Calculated properties

O vacancy near the interface of monoclinic HfO2 with its (001) face on amorphous SiO2, 3.4 Å into the monoclinic HfO2 from interface 1, at a site bonded to 3 Hf, Fermi level at the VBM of monoclinic HfO2, against O2 molecules by HISS (remark: one site in one model; the defect moves or rebonds away from this site; not checked against measurements) → formation energy for a defect charge of +2 -3.26 eV
Al(CH3)I adsorbed on the Mo(110) surface by r²SCAN+rVV10//rev-vdW-DF2 (remark: the same calculation in rev-vdW-DF2 missed its lab check; an adsorbate has partly split; a pose with a barely broken bond is lower; some starts fell apart, so it may be short-lived) → formation energy referenced to solid Al and gas-phase CH4, HI and H2 -3.19 eV
atomic Al adsorbed on Al-terminated γ-TiAl(110) by optB88-vdW//rev-vdW-DF2 (remark: the same calculation in rev-vdW-DF2 missed its lab check) → formation energy with respect to Al(s) 0.20 eV
N_O in amorphous In-Ga-Zn-O (In:Ga:Zn = 3:2:1), Fermi energy at the conduction band edge, ½N2 and ½O2 reference states, O site formerly bound to Ga (1.82 Å), Zn (1.88 Å), In (2.14 Å) by HISS (remark: a learned potential made the glass; not checked against measurements, and a related check on crystals missed; one site in one model) → energy of formation for charge state +1 4.94 eV, energy of formation for charge state -1 4.41 eV
SiBr2I adsorbed on Si-terminated TiSi(210) (axes b < c < a) by r²SCAN+rVV10//rev-vdW-DF2 (remark: the same calculation in rev-vdW-DF2 missed its lab check; some starts fell apart, so it may be short-lived) → ΔEf [HBr(g)/SiH4(g)/HI(g)/H2(g) reference] -4.27 eV
interstitial O2 in amorphous InGaZnO_x (In:Ga:Zn = 3:1:2), at a site beside a void where it rests at charge 0 as a triplet O2 molecule, with O bonded to Zn at 2.48 Å, and O bonded to In at 2.46 Å, Fermi level at the conduction band minimum, against O2 gas by HSE06 (relaxed in HSE06) (remark: a learned potential made the glass; not checked against measurements, and a related check on crystals missed; without dispersion; one site in one model) → energy of formation for charge state 0 1.84 eV, energy of formation for charge state -2 0.36 eV
CHOH(ads) on Mo3Si(110) with Si termination by optB88-vdW//rev-vdW-DF2 (remark: the same calculation in rev-vdW-DF2 missed its lab check) → E_form (ref. CH4(g), H2O(g), H2(g)) 1.44 eV
substitutional F on the O site in amorphous In-Ga-O (In:Ga = 2:1), where the host O had bonds of 1.90 Å to Ga and 2.14, 2.20 and 2.43 Å to In, Fermi level at the bottom of the conduction band, with respect to 1/2 F2 and 1/2 O2 by HISS (remark: a learned potential made the glass; not checked against measurements; one site in one model) → energy of formation for charge state +1 -0.93 eV
oxygen adatom on the (0001) face of ruthenium with a pre-existing adlayer of 1.9 2,4-pentanedionate ligands per nm², 1.59 nm² cell, acac: acetylacetonate by rev-vdW-DF2 (remark: this method missed its lab check on clean surfaces) → formation energy ΔEf with respect to gaseous H2O and H2 -0.39 eV
cyclo[C(CF3)CHC(CF3)OSiO] adsorbed on Ir(211) by rev-vdW-DF2 (remark: this method missed its lab check) → formation energy referenced to gas-phase HF, CH4, H2O, SiH4 and H2 4.92 eV
Sc(CH3C(CH2)CH3)Cl2 on Al/Sc-terminated Al3Sc(111) by r²SCAN+rVV10//rev-vdW-DF2 (remark: the same calculation in rev-vdW-DF2 missed its lab check) → formation energy referenced to solid Sc and gas-phase CH4, HCl and H2 -2.63 eV
substitutional N on the O site in amorphous In-Zn-O (In:Zn = 1:2), for EF at the conduction band minimum and ½N2 and ½O2 reservoirs, at the oxygen site formerly bound to zinc at 1.96 and 2.03 Å and indium at 2.06 and 2.46 Å by hybrid DFT (HSE06) (remark: a learned potential made the glass; not checked against measurements, and a related check on crystals missed; one site in one model) → energy of formation for charge state +1 5.00 eV, energy of formation for charge state -1 3.90 eV